First-principles data

According to r2SCAN, BaCa(CO3)2 [P21/m] has a net spin moment of 0.00 μB/atom.
At the r2SCAN level, Ba(BF4)2 [C2/m] shows a net spin moment of 0.00 μB/atom.
At the HSE06 level, MgTa2O6 [Pnma] shows a net spin moment of 0.00 μB/atom.
According to r2SCAN, AgHg2InS4 [I-42m] has a net spin moment of 0.00 μB/atom.
At the r2SCAN level, Sc5Al3 [C2/m] (remark: the magnetic order is undecided) shows a net spin moment of 0.04 μB/atom.
According to HSE06, β-Ge3N4 [P63/m] has a net spin moment of 0.00 μB/atom.
At the r2SCAN level, Mg3HgS4 [Pmn21] shows a net spin moment of 0.00 μB/atom.
According to r2SCAN, CuIn3P2S2 [P-4m2] has a net spin moment of 0.00 μB/atom.
At the r2SCAN level, ScMo2O6 [P42/mnm] shows a net spin moment of 0.33 μB/atom.
According to r2SCAN, Nd3Rh2Ge2 [Pbcm] (remark: 4f moments left out) has a net spin moment of 0.00 μB/atom.
According to r2SCAN, Tm4Os7Ge6 [Im-3m] (remark: 4f moments left out) has a net spin moment of 0.00 μB/atom.
According to r2SCAN+rVV10, ZrS3 [P21/m] has a net spin moment of 0.00 μB/atom.
According to r2SCAN+rVV10, Bi4Si3O12 [I-43d] has a net spin moment of 0.00 μB/atom.
At the r2SCAN level, Ti2Nb3Mo4 [P-3m1] shows a net spin moment of 0.00 μB/atom.
According to r2SCAN, defect chalcopyrite HgIn2Te4 has a net spin moment of 0.00 μB/atom.
According to r2SCAN, Mg2Ir2Ge [C2/c] has a net spin moment of 0.00 μB/atom.